Within TASK, interstitial H near the interface of amorphous SiO2 on amorphous InGaZnO4 (5.3 Å into the amorphous InGaZnO4 from interface 1, bonded to 1 O at charge +1, bonded to 1 Ga at charge -1) (remark: one site in one model; one charge is only metastable; the glass itself may hold the carrier; the same calculation in HSE06 missed its lab check) is found to have a (+1/-1) charge transition level above the VBM of amorphous InGaZnO4 of 2.51 eV. an O vacancy with added N near the interface of amorphous Al2O3 on amorphous InGaZnO4 (2.0 Å into the amorphous Al2O3 from interface 1) was studied in HISS (remark: one site in one model; a metastable level in HSE06; the glass itself may hold the carrier; includes a wider rearrangement of the stack; the same calculation in HSE06 missed its lab check), where its (+2/+1) charge transition level above the VBM of amorphous InGaZnO4 equals 2.70 eV.